DFT results

Crystal; Case; Method; Remark; QTAIM charge of Fe [e]; net spin moment [μB]
an extra Fe atom in organosilicate glass (SiCOH) with CH2 as a quarter of its bridges; charge 0, mean over cells' lowest sites; DFT-r2SCAN; the glass is a bond-switching model; 1.06; 4